{"compound": "Σ5 (310)[001] symmetric tilt GB in CsCl-type RuAl with Sn on Al sites", "system": "solute coverage of 1.18 nm⁻²", "method": "r²SCAN", "d_min(Sn-Ru) [angstrom]": 2.61, "d_min(Sn-Al) [angstrom]": 2.69, "Bader charge of the Sn solute [e]": 0.10, "extra boundary-normal displacement of the grains compared with the clean boundary (positive = expansion) [angstrom]": 0.09}